Simulation summary

formula & symmetry & system & theory & remark & result \\
\hline
CuCl adsorbate on Cu(111) & - & - & detailed balance with unit sticking on r²SCAN+rVV10//rev-vdW-DF2 & the same calculation in rev-vdW-DF2 missed its lab check on binding energies & log10 of the desorption rate constant in s⁻¹ at 200 °C -14.9; log10 of the desorption rate constant in s⁻¹ at 300 °C -9.6; log10 of the desorption rate constant in s⁻¹ at 400 °C -5.9 \\
C & Fd$\bar{3}$m & Ti$_{\mathrm{C}}$ center, charge -1, spin 1/2, about D2d symmetry, nucleus: C with 4 C at 1.54 to 1.56 Å, 2.96 Å from the atom with the most spin, mean of 4 alike & r²SCAN on HSE06 geometries & in a test radical the isotropic part was over 25% off the all-electron value & isotropic ¹³C hyperfine coupling constant -2.10 MHz; dipolar ¹³C hyperfine coupling constant T (A∥ = a$_{iso}$ + 2T) 0.52 MHz \\
HF$_{2}$⁻-mediated Ge–Si bond scission in the SiGe model cluster Ge(SiH$_{3}$)$_{2}$F-SiH$_{3}$ in water & - & microsolvated by 3 additional H2O, c(etchant) = 1 mol/L, direct path without an adduct & ωB97M-V/C-PCM//B3LYP-D4 & this method missed its lab check; the change with temperature is unreliable; ωB97M-V's barriers for Ge and SiGe are far above those from measured etch rates & log10(k$_{Eyring}$/s⁻¹) per bond at 80 °C with 1 mol/L etchant -11.2 \\
corundum (Al$_{2}$O$_{3}$) & - & Au$_{\mathrm{Al}}$ center, defect charge -2, with off-site relaxation of Au, no phonon scattering by electrons or holes, mean over crystal directions & r²SCAN + T-matrix and Boltzmann transport & this method missed its lab check on dopants that give free carriers; the defect's scattering is probably a little low & concentration of defects at which the phonon thermal conductivity at room temperature falls by 10% 1.1e+19 cm⁻³; concentration of defects at which the phonon thermal conductivity at room temperature falls by 50% 1.8e+20 cm⁻³ \\